Within r2SCAN+rVV10, the 4-formula-unit perovskite SrTiO₃ cell containing 1 Mg in place of Ti and 1 vacant O site (lowest-energy configuration found, zero stress, space group Pm) (remark: not checked against measurements) is found to have a calculated band gap of 2.10 eV.

An O atom (bonded to 2 In and 1 Zn; to 3 In and 1 Zn without the defect; 3.60 Å from the defect) at interstitial H (charge -1; as a hydroxyl; nearest metals Zn at 2.3 Å, In at 2.6 Å, Zn at 2.9 Å, In at 2.9 Å and Ga at 2.9 Å) in amorphous InGaZnO4 of low density (5.53 g/cm³) was studied in DFT-r2SCAN (remark: such values missed their lab check; a learned potential made the glass; metals trap two of the electrons, and in HSE06 such forms are almost never as stable as charge +1), where its quadrupole coupling C_Q of ¹⁷O equals 4.24 MHz and its field-gradient asymmetry η equals 0.34.

Within r2SCAN ΔSCF on r2SCAN+rVV10 geometries, a C atom (in C9H24HfN3; bonded to 2 H, N and C; one of 3 alike) of the adsorbed product of the step O-H* + Hf(NEtMe)4 → O-Hf(NEtMe)3* + HNEtMe on Ge(100)(2×1) with 0.5 ML OH and 0.5 ML H paired on each dimer, with OH confined to one side of the row (θ = 0.78 nm⁻²) (remark: its lab check passed, but had no case like this; the product may have lower forms) is found to have a core-level C 1s binding energy (from the vacuum level of the adsorbate-free surface, calibrated to one measured line) of 290.26 eV.

Within a collision-limit estimate on ωB97M-V//PBE0-D3(BJ), the gas-phase reaction Mo(OEt)4 → Mo(OEt)3 + OEt (remark: not checked against measurements) is found to have a log10 of an upper bound on the high-pressure rate constant in s⁻¹ (200 °C) of -14.3, a log10 of an upper bound on the high-pressure rate constant in s⁻¹ (300 °C) of -8.4 and a log10 of an upper bound on the high-pressure rate constant in s⁻¹ (400 °C) of -4.2.

The Cl_O-Hᵢ associate in cuprite cuprous oxide (lowest-energy configuration for each charge state) was studied in DFT-HSE06 (remark: the supercell may bias an open shell's anisotropy; not checked against measurements), where its lowest principal value of the elastic dipole (positive if it expands the crystal) (charge +1, Fermi level at the valence band top) equals 5.6 eV, its middle principal value of the elastic dipole (positive if it expands the crystal) (charge +1, Fermi level at the valence band top) equals 6.7 eV and its highest principal value of the elastic dipole (positive if it expands the crystal) (charge +1, Fermi level at the valence band top) equals 11.3 eV.

the aqueous complexation reaction [TiO(H₂O)₅]2+ + C₃H₄O₄ = [TiO(C₃H₄O₄)(H₂O)₄]2+ + H₂O (ligand, in any protonation state: malonate) was studied in ωB97M-V/SMD//B3LYP-D4 with no outer waters (remark: not checked against measurements, and ωB97M-V/SMD's mean absolute error on binding constants is 8.1 log units), where its log10 of the equilibrium constant at 25 °C equals -2.3 and its standard Gibbs energy of reaction at 25 °C equals 13.3 kJ/mol.

Within HSE06 + Boltzmann transport with a constant relaxation time, B2 IrAl (Pm-3m) (r2SCAN structure) (remark: the same calculation in r2SCAN missed its lab check on Hall coefficients for a constant mean free path; the mean Hall coefficient's sign depends on the scattering that is assumed) is found to have an ordinary weak-field Hall coefficient at 295 K (negative if electron-like) of -0.042 ×10⁻¹⁰ m³/C.

Within CCSD(T)//ωB97X-D3(BJ), the gas-phase insertion SiH2Cl2 + SiCl2 → SiHCl2SiHCl2 (remark: the same calculation in ωB97M-V missed its lab check on activation energies) is found to have an activation enthalpy at 298 K (from separated reactants, singlet path) of 73.6 kJ/mol.

the gas-phase reaction Pb(OH) → Pb + OH was studied in a collision-limit estimate on CCSD(T)//PBE0-D3(BJ) (remark: not checked against measurements; spin-orbit coupling is treated only roughly), where its log10 of an upper bound on the high-pressure rate constant in s⁻¹ (200 °C) equals -14.7, its log10 of an upper bound on the high-pressure rate constant in s⁻¹ (300 °C) equals -9.6 and its log10 of an upper bound on the high-pressure rate constant in s⁻¹ (400 °C) equals -6.0.

HCOOH adsorbed on the Cu (111) facet was studied in RPBE//rev-vdW-DF2 (remark: the same calculation in rev-vdW-DF2 missed its lab check), where its adsorption energy (negative if bound) equals 0.11 eV and its formation energy (against H2O(g), CH4(g) and H2(g)) equals 2.25 eV.

Within r2SCAN-D4//PBE0-D3(BJ), the gas-phase reaction [B(OH)3]2 → 2 B(OH)3 (remark: not checked against measurements; the dimer is a loose pair) is found to have a dissociation enthalpy at 298 K of 42.1 kJ/mol.

Within r2SCAN+rVV10//rev-vdW-DF2, the formation of CNH₂* and H* from CHNH₂* on the Mo/N-terminated β-Mo₂N(001) slab (remark: not checked against measurements) is found to have a reaction energy (each species adsorbed separately) of -0.51 eV.